Compound & System & Functional & Remark & Result \\
\hline
oxygen vacancy with incorporated hydrogen near the interface between amorphous SiO2 and the amorphous InGaZnO4 beneath it & within non-crystalline SiO2, 5.6 Å from interface no. 1 & HISS & one site in one model; the passivant doesn't stay bonded at the defect; an unsure charge correction; its depth differs with its charge; the same calculation in HSE06 missed its lab check & transition level above valence band of amorphous InGaZnO4 (+3/+1) 2.79 eV \\
V_O+NH near the interface of amorphous Al2O3 on amorphous InGaZnO4 & within non-crystalline InGaZnO4, 0.7 Å from interface no. 2 & r2SCAN meta-GGA & one site in one model; a metastable level in HSE06; the glass itself may hold the carrier; the same calculation in HSE06 missed its lab check & transition level above valence band of amorphous InGaZnO4 (+1/0) 0.00 eV \\